Computed values

According to RPBE on rescaled r2SCAN geometries, C migration by the interstitial mechanism in IrSi (space group Pnma) (remark: not checked against measurements) has a diffusion barrier in the (100) plane without zero-point correction of 1.42 eV and an energy barrier to diffusion parallel to the (100) plane with zero-point vibrational energy from r2SCAN of 1.40 eV.
According to PBEsol on rescaled r2SCAN geometries, H migration by the interstitial mechanism in Ni2Si (space group Pnma) (remark: not checked against measurements; reaching this path from the most stable site may cost more) has a diffusion barrier in the (100) plane without zero-point correction of 0.51 eV and an energy barrier to diffusion parallel to the (100) plane with zero-point vibrational energy from r2SCAN of 0.54 eV.